DFT results

At the r²SCAN+rVV10 level, the etch step (*N)2Si(OH)2 + H2O(g) + H2O(g) → (*N)Si(OH)3 + *NH + H2O(g) (H2O breaking the Si-N back bond, with a second H2O as the proton's relay; once the site has reacted with 1 H2O) on amorphous Si3N4 with 4.3 NH2 and 4.3 NH per nm² (at the Si that starts bonded to O at 1.63, O at 1.66, N at 1.75 and N at 1.79 Å, whose 1.75 Å bond breaks, 1.16 nm² cell) (remark: not checked against measurements; one patch of a glass that a learned potential made; one site of one small amorphous model; the surface is metastable, as it has a lower form) shows a total binding energy of the two coadsorbed reactants relative to the free molecules and surface (negative if bound) of -1.30 eV and an energy of reaction for the most favourable site examined, with reactants and products at infinite separation of -1.30 eV.